{"formula": "NbWSe4 (niobium tungsten selenide)", "sg": "#10", "xc": "rVV10", "lowest optical phonon at the zone centre (negative if imaginary) [cm⁻¹]": -35.68}
{"formula": "intermetallic TiPd2Zn", "sg": "#139", "xc": "PBEsol", "remark": "without LO-TO splitting", "highest zone-center phonon [cm-1]": 245}
{"formula": "intermetallic TiNi2In", "sg": "#225", "xc": "PET-OMAD-S (machine-learned potential)", "bulk modulus [GPa]": 156}
{"formula": "Mg3Ga2O6 (magnesium gallium oxide)", "sg": "#160", "case": "under biaxial strain of -2.4% in the (0001) plane", "xc": "GW (G₀W₀@HSE06)", "computed smallest direct gap [eV]": 5.569}